Simulation summary

* Ba2SrOI4 (P-1): DFT (r2SCAN) D_calc 4.72 g cm⁻³, E_compound − E_competing phases 54 meV/atom, E_coh 3.99 eV atom⁻¹
* Ca3Zn6Ga5 (Immm): PBEsol, at 300 K with vibrations mean atomic volume at room temperature from the PBEsol functional with lattice vibrations 18.40 Å³ per atom
* BaCl₆Zr (R-3): DFT-PBEsol formation energy -2.14 eV atom⁻¹
* BaBiPd₂Sb (P4/nmm): DFT (r2SCAN) square root of the Fermi-surface average of v_F² 5.16 10⁵ m/s, middle plasma frequency divided by the lowest 2.6